Simulation summary

| crystal | system | theory | remark | transition-state energy (relative to the separated reactants) [eV] | shift of the transition-state energy by the inhibitor (inhibited less uninhibited surface, each at its best site) [eV] | reaction energy (from the separated reactants to the adsorbed products) [eV] |
|---|---|---|---|---|---|---|
| a-HfO2 (6.7 OH/nm²) | reaction Hf(NEtMe)4 → HfC12H32N4(H)* (in which the surface's O-H bond parts, with what it took from the surface in brackets; Hf(NEtMe)4 = tetrakis(ethylmethylamido)hafnium) at a full inhibitor layer of aniline (bound by aniline + OH* → C6H6N* + H2O; 4.2 per nm²), less one molecule per cell,, 1.19 nm² periodic slab model | ωB97M-V//r2SCAN+rVV10 | not checked against measurements; one patch of a glass that a learned potential made | -0.92 | 0.73 | -1.42 |